Calculated properties

compound & space group & case & method & remark & result \\
\hline
YTi2N3 & I4/mmm & - & r2SCAN & - & mass per unit volume 5.548 g/cm3; average nearest-neighbor distance ⟨d_NN⟩ 2.090 angstrom; unit-cell edge length a 3.193 angstrom; unit-cell edge length c 13.31 angstrom; mean bond length between the Ti site and its 6 nearest neighbours 2.223 angstrom \\
Mn2PtAl3 & Pmmm & parallel magnetic moments & HISS & - & net magnetic moment μ 1.28 μ_B/atom \\
MgZnCo4S8 & F-43m & - & GW (G0W0 from r²SCAN) & - & computed E_gap 1.41 eV \\
GaAsO3 & R3m & - & r²SCAN+D3(BJ) & - & computed E_g (direct) 4.319 eV \\
CdAl2O4 & Imma & - & PBEsol & without LO-TO splitting & highest-frequency Γ mode without LO–TO splitting 713 cm⁻¹ \\
MgCd2HgS4 & P3m1 & - & LDA & - & direction-averaged hole mass m_h (harmonic mean) 0.302 m_0 \\
Cd3Be2STe4 & Cm & [010]–[100] shear strain: +3% & PBEsol & - & direction-averaged hole mass m_h (harmonic mean) 0.270 m_0; energy difference ΔE with respect to the unstrained lattice 1.219 meV/atom; shear stress σ_s 0.486 GPa \\
AgPbSeF & P4/nmm & biaxially strained by -1% in the (001) plane & r2SCAN & doubtful: two programs disagree under PBEsol & electron band mass 0.68 m_0 \\
Pb3Te2Br2 & C2/m & - & PBEsol & - & median photon energy hν for optical transitions 2.845 eV \\
Zn2In2S2Se3 & P-3m1 & - & LDA & - & formation energy -0.53 eV per atom \\
Pd2B & Pnnm & biaxially strained by +2.25% in the (001) plane & SCAN & - & average DOS within approximately ±0.2 eV of the Fermi level 0.266 states/eV per atom \\
Cs4RbAuO2Se & P4/mmm & - & SevenNet-l3i5 (machine-learned potential) & - & mean atomic volume 38.0 Å³/atom \\